Computed values

Rb₄U₃PuS₁₂ (Im-3m) by r²SCAN+rVV10 → sizes of spin moments (with spin-orbit coupling, Pu) 3.69 μB